DFT results

When monoclinic Zr$_{3}$TiSnAl$_{3}$ (Pm) is calculated with DFT (PBE), the mean distance from the Sn site to its 12 nearest neighbours is 3.072 Å.